Simulation summary

fourth transition state in the aqueous cleavage of the Si-O bond of SiF-O at a corner of the cube Si8O12, whose other corners bear H (a cluster model of SiO2) by HF2⁻, 3 further explicit waters, etchant at 1 mol/L, associative path; at this point: Si-O breaks by ωB97M-V/SMD//B3LYP-D4 => Wiberg bond order (WBO) of the silicon–oxygen bond to the leaving group 0.07, central Si atomic charge (IAO) 1.99 e, leaving O atom charge (IAO) -0.90 e
CH₂CHCHCH₂(ads) → CH₂CHCHCH(ads) + H(ads) on the Rh(100) surface by harmonic transition-state theory on r2SCAN+rVV10//rev-vdW-DF2 (remark: the same calculation in rev-vdW-DF2 missed its lab check on barriers) => log10(kf/s⁻¹) at 200 °C 8.9, log10(kf/s⁻¹) at 300 °C 9.5, log10(kf/s⁻¹) at 400 °C 10.0, log10 of the reverse reaction rate per site in s⁻¹ at unit coverages and 300 °C 7.9, log10 of the probability of reaction per surface impingement from the gas at 300 °C 0.0
surface dissociation step C₂H₂(ad) → 2 CH(ad) on iridium(100) by rev-vdW-DF2 (remark: this method missed its lab check) => activation barrier relative to the adsorbed reactant 1.28 eV, apparent activation energy relative to the gas-phase reactant -2.43 eV
amorphous InGaZnO_x (In/Ga/Zn molar ratio 1/4/1), Zn atom (bonded to 4 O; 2.91 Å from the defect) at an O vacancy with one H 2.0 Å away (charge -1; as H on metal; the missing O was bonded to 1 In and 2 Ga; the metals nearest to the vacant site are Ga at 1.5 Å, In at 1.6 Å, Ga at 2.3 Å, Ga at 3.3 Å and Zn at 3.6 Å) by r²SCAN (remark: such values missed their lab check; a learned potential made the glass; metals trap two of the electrons, and in HSE06 such forms are almost never as stable as charge +1) => ⁶⁷Zn quadrupole coupling constant (C_Q) -21.9 MHz, asymmetry parameter of the nuclear quadrupole interaction 0.76
α-cristobalite SiO₂(101) with 4.9 Q3 silanols (single Si-OH) per nm², reaction O-AlMe(OiPr)* + OH → O-Al(OH)(OiPr)* + Me (ligand's substitution by a radical; following O-H* + AlMe2(OiPr) → O-AlMe(OiPr)* + CH4; the grafted Al is bonded to one O and one OH of the surface), surface supercell of 1.63 nm² by r2SCAN+rVV10 (remark: the saddle may be that of another motion) => difference in zero-point energy between the transition state and the separated reactants 0.08 eV
monoclinic hafnium(IV) oxide (#14), Hᵢ-Ca_Hf pair, M_tot = 0 μ_B at q = +1, M_tot = 1 μ_B at q = 0, metastable state at q = 0 by HISS (remark: one charge is never the lowest (negative U); such values missed their lab check) => structural relaxation energy of the q = 0 state from the atomic positions of the q = +1 state 4.73 eV
ZrO₂(001) (monoclinic, clean surface), Si atom (in C3H9Si; bonded to 3 C, and to O of the surface) of reacted SiMe3Cl (split into C3H9Si (on O) and Cl (on Zr)), surface coverage 0.93 nm⁻² by r2SCAN+rVV10 (remark: the surface is metastable, as it has a lower form; other products may be lower) => shortest Si-C bond distance 1.86 angstrom, largest bond length d(Si–C) 1.87 angstrom, bond length between adsorbate Si and surface O 1.69 angstrom, height above the topmost non-hydrogen atom of the adsorbate-free surface 1.8 angstrom
gas-phase dissociation TiF2(NMe2)2⁺ → TiF2(NMe2) + NMe2⁺ (rearranged) by ωB97M-V//ωB97X-D3(BJ) (remark: not checked against measurements) => energy change on dissociation at 0 K 1.07 eV
reaction Al(CH3)2Cl* → Al(CH3)Cl* + CH3* on Al-terminated γ-TiAl(110) precovered with 3.7 CH3CH(CH3)O per nm², A = 1.37 nm² by harmonic transition-state theory on RPBE//rev-vdW-DF2 (remark: the layer rearranges into a higher form than its reference, and a lower one may exist; the search may have missed a lower arrangement of the layer; any barrier to entering the layer is left out; no saddle, as the path falls straight to the products; may be too fast, as any rise to the separated fragments isn't counted) => log10(reaction probability per collision from the gas) at 300 °C, site blocking by the layer ignored -22.4
wurtzite AlN (P63mc), C on Al's site, net spin 1 μB at charge +2 and 0 μB at charge +1 by HSE06 (remark: from an extrapolated curve; such values missed their lab check) => structural relaxation energy of the q = +2 state from the atomic positions of the q = +1 state 2.50 eV
ZnS (wurtzite), Cd content 4.17% of cation sites, σ = 0, single SQS configuration, Zn₄₆Cd₂S₄₈ by HSE06 on r2SCAN+rVV10 geometries (remark: this method missed its lab check) => calculated band gap (counting any defect levels) 3.41 eV
product complex for the gas-phase silylation reaction HfI₄ + SiHCl₃ → Hf(SiCl₃)I₃ + HI, spin singlet by ωB97X-D3(BJ) => Hf-I internuclear distance for the bond broken in going from reactants to products 3.04 angstrom, Mayer bond order of the Hf–I bond broken in the reaction 0.42, H-Si internuclear distance for the bond broken in going from reactants to products 4.83 angstrom, Mayer bond order of the H–Si bond broken in the reaction 0.00, distance between the Hf and Si atoms that become bonded in the reaction 2.66 angstrom, Mayer bond order of the new Hf–Si bond made by the reaction 0.76
zinc-blende gallium monophosphide, P_Ga center, N↑ − N↓ equivalent to 0 μB at q = +2 and 1 μB at q = +1 by r²SCAN (remark: this method missed its lab check) => (2+/1+) defect level above the top of the valence band 0.76 eV, (2+/1+) defect level below the bottom of the conduction band 1.09 eV
wurtzite gallium mononitride, Hᵢ-Li_Ga pair, charge +1, spin 1, about Cs symmetry, nucleus: N with 3 Ga at 1.95 to 1.99 Å and 1 Li at 2.05 Å, with the most spin, mean of 2 alike by DD-PBE0 on HSE06 geometries => isotropic part of the nitrogen-14 hyperfine tensor 10.3 MHz, ¹⁴N dipolar HFCC A_dip (A∥ = A_iso + 2A_dip) 16.0 MHz, ¹⁴N quadrupole coupling constant e²qQ/h 3.78 MHz, atomic spin population (Voronoi partitioning) 0.683 electrons
HfZrO4 (P21), Sc on Zr's site, an ordered alloy, in the growth that favours it most, with chemical potentials relative to the elements of -8.01 eV for Sc and -9.04 eV for Zr by r2SCAN with HSE06 band edges + a polaron self-interaction correction (remark: not checked against measurements) => defect formation energy ΔHD,q (q = 0, EF = EV) 1.62 eV
Pt₂Al₃ (#164), freestanding NW (wire axis ∥ [0001], D = 1.25 nm), 40 atoms/cell, cell formula Al₂₄Pt₁₆, 300 K, I ∥ wire axis by PBEsol on rescaled r2SCAN geometries (remark: not checked against measurements) => ballistic Landauer conductance at μ − EF = -0.2 eV 8.32 G₀, ballistic Landauer conductance at μ − EF = -0.1 eV 7.11 G₀, ballistic Landauer conductance at μ − EF = +0.1 eV 7.88 G₀, ballistic Landauer conductance at μ − EF = +0.2 eV 7.07 G₀